First-principles data

Task: estimate the DD-PBE0 on HSE06 geometries result for Ga on Si's site in 3C-SiC (space group F-43m) (3C polytype, charge 0, spin 1/2, about C3v symmetry).
Answer: net spin on all the C atoms 0.91 electrons, net spin on all the Ga atoms 0.04 electrons and net spin on all the Si atoms 0.05 electrons